Computed values

When the fluorine–sodium neutral-atom pair in isolation (lowest electronic state found, head-on collision, by centre-of-mass energy) is calculated with scalar-relativistic Hartree-Fock (remark: not checked against measurements), the distance of closest approach at 1 eV is 1.413 Å, the distance of closest approach at 3 eV is 1.346 Å, the distance of closest approach at 10 eV is 1.203 Å, the distance of closest approach at 30 eV is 0.989 Å, the distance of closest approach at 100 eV is 0.676 Å and the distance of closest approach at 300 eV is 0.4791 Å.
When the selenium–zirconium neutral-atom pair in isolation (lowest electronic state found, head-on collision, by centre-of-mass energy) is calculated with scalar-relativistic LDA (remark: not checked against measurements), the distance of closest approach at 1 eV is 1.733 Å, the distance of closest approach at 3 eV is 1.688 Å, the distance of closest approach at 10 eV is 1.574 Å, the distance of closest approach at 30 eV is 1.390 Å, the distance of closest approach at 100 eV is 1.118 Å and the distance of closest approach at 300 eV is 0.861 Å.
We ran scalar-relativistic r2SCAN on the nitrogen–lutetium neutral-atom pair in isolation (lowest electronic state found, head-on collision, by centre-of-mass energy) (remark: not checked against measurements) and found that its distance of closest approach at 1000 eV is 0.4533 Å and its distance of closest approach at 3000 eV is 0.3052 Å.
When the yttrium–cesium neutral-atom pair in isolation (lowest electronic state found, head-on collision, by centre-of-mass energy) is calculated with scalar-relativistic CCSD(T) (remark: not checked against measurements), the distance of closest approach at 10 eV is 1.987 Å, the distance of closest approach at 30 eV is 1.651 Å, the distance of closest approach at 100 eV is 1.294 Å, the distance of closest approach at 300 eV is 0.983 Å, the distance of closest approach at 1000 eV is 0.708 Å and the distance of closest approach at 3000 eV is 0.503 Å.
When the selenium–lutetium neutral-atom pair in isolation (lowest electronic state found, head-on collision, by centre-of-mass energy) is calculated with scalar-relativistic LDA (remark: not checked against measurements), the distance of closest approach at 1000 eV is 0.668 Å and the distance of closest approach at 3000 eV is 0.4918 Å.
We ran scalar-relativistic CCSD(T) on the isolated neutral H–H diatomic system (lowest electronic state found, head-on collision, by centre-of-mass energy) (remark: not checked against measurements) and found that its distance of closest approach at 1 eV is 0.3914 Å, its distance of closest approach at 3 eV is 0.3583 Å, its distance of closest approach at 10 eV is 0.2853 Å, its distance of closest approach at 30 eV is 0.1921 Å and its distance of closest approach at 100 eV is 0.0964 Å.
We ran scalar-relativistic PBE0 on the iron–hafnium neutral-atom pair in isolation (lowest electronic state found, head-on collision, by centre-of-mass energy) (remark: not checked against measurements; lacks spin-orbit coupling, which matters here) and found that its distance of closest approach at 1 eV is 1.628 Å, its distance of closest approach at 3 eV is 1.543 Å, its distance of closest approach at 10 eV is 1.406 Å, its distance of closest approach at 30 eV is 1.242 Å and its distance of closest approach at 100 eV is 1.031 Å.
We ran scalar-relativistic LDA on the hydrogen–silver neutral-atom pair in isolation (lowest electronic state found, head-on collision, by centre-of-mass energy) (remark: not checked against measurements) and found that its distance of closest approach at 1 eV is 1.086 Å, its distance of closest approach at 3 eV is 1.017 Å, its distance of closest approach at 10 eV is 0.876 Å, its distance of closest approach at 30 eV is 0.703 Å, its distance of closest approach at 100 eV is 0.508 Å and its distance of closest approach at 300 eV is 0.3462 Å.
We ran scalar-relativistic CCSD(T) on an isolated pair of neutral N and Cr atoms (lowest electronic state found, head-on collision, by centre-of-mass energy) (remark: not checked against measurements) and found that its distance of closest approach at 1 eV is 1.216 Å, its distance of closest approach at 3 eV is 1.167 Å, its distance of closest approach at 10 eV is 1.057 Å, its distance of closest approach at 30 eV is 0.903 Å, its distance of closest approach at 100 eV is 0.714 Å and its distance of closest approach at 300 eV is 0.540 Å.
When the rubidium–iodine neutral-atom pair in isolation (lowest electronic state found, head-on collision, by centre-of-mass energy) is calculated with scalar-relativistic MP2 (remark: not checked against measurements), the distance of closest approach at 1000 eV is 0.699 Å and the distance of closest approach at 3000 eV is 0.4902 Å.
When the iron–mercury neutral-atom pair in isolation (lowest electronic state found, head-on collision, by centre-of-mass energy) is calculated with scalar-relativistic r2SCAN (remark: not checked against measurements), the distance of closest approach at 1 eV is 2.110 Å, the distance of closest approach at 3 eV is 1.929 Å, the distance of closest approach at 10 eV is 1.680 Å, the distance of closest approach at 30 eV is 1.422 Å, the distance of closest approach at 100 eV is 1.126 Å and the distance of closest approach at 300 eV is 0.880 Å.
When an isolated pair of neutral O and Y atoms (lowest electronic state found, head-on collision, by centre-of-mass energy) is calculated with scalar-relativistic r2SCAN (remark: not checked against measurements), the distance of closest approach at 1 eV is 1.317 Å, the distance of closest approach at 3 eV is 1.280 Å, the distance of closest approach at 10 eV is 1.187 Å, the distance of closest approach at 30 eV is 1.039 Å, the distance of closest approach at 100 eV is 0.839 Å and the distance of closest approach at 300 eV is 0.644 Å.